DFT results

[PBEsol] K2GeF2Cl4 in I4/mmm: E_f = -1.87 eV atom⁻¹